Computed values

dissociation of adsorbed SiH$_{2}$F$_{2}$ into SiH$_{2}$F* and F* on Si-terminated NiSi$_{2}$(111) / optB88-vdW//rev-vdW-DF2 (remark: not checked against measurements) / ΔE$_{rxn}$ (species adsorbed separately): -0.57 eV
β-Ga$_{2}$O$_{3}$ [#12], C-C pair ($\mathrm{C_{O}}$–$\mathrm{C_{O}}$), charge +2, at a 3-fold site of O, C1 symmetry, atom: one of the defect's two C, with 1 C and 3 Ga as neighbours / r2SCAN meta-GGA / maximum eigenvalue of the atom's 3×3 on-site Hessian block (all other atoms frozen): 81.7 eV/Å² / self-force constant along the middle principal axis with the rest of the lattice frozen: 11.5 eV/Å² / lowest eigenvalue of the single-atom Hessian (all other atoms frozen): 5.31 eV/Å²
hydroxylated α-Al$_{2}$O$_{3}$(0001) slab carrying 15.3 bridging OH groups per square nanometer of surface, F atom (bonded to Mo; accepting an H bond from O; one of 5 alike) of intact adsorbed MoF6, coverage 0.73 per nm² / r²SCAN+rVV10 (remark: a bond of the surface opens) / internuclear distance of the fluorine-molybdenum bond: 1.91 angstrom / d(H···A) of the H-bond accepted from O: 1.93 angstrom / perpendicular height above the outermost heavy atom of the adsorbate-free substrate: 2.4 angstrom
reaction Ru(CH3)Cp(CO)2(g) + 8 O2(g) → Ru(s) + 6 CO2(g) + 2 CO(g) + 4 H2O(g) / RPBE//rev-vdW-DF2 (remark: this method missed its lab check, putting depositions too far uphill) / electronic energy change of the reaction, ΔE: -31.46 eV / Gibbs free energy of reaction at 200 °C and 1 bar partial pressure of each gas: -33.15 eV / Gibbs free energy of reaction at 300 °C and 1 bar partial pressure of each gas: -33.52 eV / Gibbs free energy of reaction at 400 °C and 1 bar partial pressure of each gas: -33.90 eV